DFT results

the gas-phase dissociation ZrCl(NH2)2 → Zr(NH2)2 + Cl
functional: ωB97M-V//ωB97X-D3(BJ)
remark: not checked against measurements; a ground state's spin is unsure; spin-contaminated
bond cleavage energy at 0 K: 5.48 eV

dissociation of ZrF2Cl2 into ZrF2Cl and Cl in the gas phase
functional: B2GP-PLYP-D3(BJ)//ωB97X-D3(BJ)
remark: not checked against measurements
bond cleavage energy at 0 K: 5.03 eV

gas-phase dissociation InH2(NHMe) → InH(NHMe) + H
functional: r²SCAN-D4//ωB97X-D3(BJ)
remark: not checked against measurements
bond cleavage energy at 0 K: 2.94 eV

dissociation of AsFBr into AsBr and F in the gas phase
functional: r²SCAN-D4//ωB97X-D3(BJ)
remark: not checked against measurements
bond cleavage energy at 0 K: 4.35 eV

gas-phase dissociation AlMe(NH2) → Al(NH2) + CH3
functional: CCSD(T)//ωB97X-D3(BJ)
remark: not checked against measurements
bond cleavage energy at 0 K: 1.62 eV

gas-phase diatomic NbH dissociating to Nb + H
functional: r²SCAN-D4//ωB97X-D3(BJ)
remark: not checked against measurements
bond cleavage energy at 0 K: 2.60 eV

gas-phase dissociation SiMe2Br → SiMe2 + Br
functional: ωB97M-V//ωB97X-D3(BJ)
remark: not checked against measurements
bond cleavage energy at 0 K: 2.93 eV

the gas-phase dissociation SiCl3(NHtBu) → SiCl3 + NHtBu
functional: PBE0-D3(BJ)//ωB97X-D3(BJ)
remark: not checked against measurements
bond cleavage energy at 0 K: 4.28 eV

gas-phase dissociation SnMe2F2 → SnMeF2 + CH3
functional: CCSD(T)//ωB97X-D3(BJ)
remark: not checked against measurements
bond cleavage energy at 0 K: 3.00 eV

gas-phase dissociation Ga(allyl)Me → GaMe + allyl
functional: ωB97M-V//ωB97X-D3(BJ)
remark: not checked against measurements
bond cleavage energy at 0 K: 0.73 eV

gas-phase dissociation AsMe → As + CH3
functional: r²SCAN-D4//ωB97X-D3(BJ)
remark: not checked against measurements
bond cleavage energy at 0 K: 2.33 eV

the gas-phase dissociation BH(OH) → BH + OH
functional: CCSD(T)//ωB97X-D3(BJ)
remark: not checked against measurements
bond cleavage energy at 0 K: 5.44 eV

gas-phase dissociation AcOnBu → CH3CH2CH2CHOC(O)CH3 + H, parent molecule: butyl acetate
functional: PBE0-D3(BJ)//ωB97X-D3(BJ)
remark: not checked against measurements
bond cleavage energy at 0 K: 3.95 eV

the gas-phase dissociation PH2(NCO) → PH(NCO) + H
functional: CCSD(T)//ωB97X-D3(BJ)
remark: not checked against measurements
bond cleavage energy at 0 K: 3.24 eV

the gas-phase dissociation ZnH(OiPr) → Zn(OiPr) + H
functional: r²SCAN-D4//ωB97X-D3(BJ)
remark: not checked against measurements
bond cleavage energy at 0 K: 3.35 eV

dissociation of AsHF into AsH and F in the gas phase
functional: PBE0-D3(BJ)//ωB97X-D3(BJ)
remark: not checked against measurements
bond cleavage energy at 0 K: 4.14 eV

gas-phase dissociation GaH2(OiPr) → GaH(OiPr) + H
functional: ωB97M-V//ωB97X-D3(BJ)
remark: not checked against measurements
bond cleavage energy at 0 K: 3.37 eV

gas-phase dissociation PH2(iPr) → PH(iPr) + H
functional: r²SCAN-D4//ωB97X-D3(BJ)
remark: not checked against measurements
bond cleavage energy at 0 K: 3.30 eV

dissociation of AlHF2 into AlF2 and H in the gas phase
functional: r²SCAN-D4//ωB97X-D3(BJ)
remark: not checked against measurements
bond cleavage energy at 0 K: 3.46 eV

unimolecular gas-phase decomposition of Ga(SH)3 to Ga(SH)2 + SH
functional: PBE0-D3(BJ)//ωB97X-D3(BJ)
remark: not checked against measurements
bond cleavage energy at 0 K: 3.40 eV

unimolecular gas-phase decomposition of C3F3 to CF2 + C2F, parent molecule: trifluoropropargyl radical
functional: B2GP-PLYP-D3(BJ)//ωB97X-D3(BJ)
remark: not checked against measurements
bond cleavage energy at 0 K: 4.11 eV

gas-phase dissociation GeMe3(NEtMe) → GeMe2(NEtMe) + CH3
functional: B2GP-PLYP-D3(BJ)//ωB97X-D3(BJ)
remark: not checked against measurements
bond cleavage energy at 0 K: 3.23 eV

dissociation of ZrOF into ZrO and F in the gas phase
functional: r²SCAN-D4//ωB97X-D3(BJ)
remark: not checked against measurements; a ground state's spin is unsure
bond cleavage energy at 0 K: 6.41 eV

gas-phase diatomic CrI dissociating to Cr + I
functional: B2GP-PLYP-D3(BJ)//ωB97X-D3(BJ)
remark: not checked against measurements; includes a large, rough spin-orbit shift
bond cleavage energy at 0 K: 2.72 eV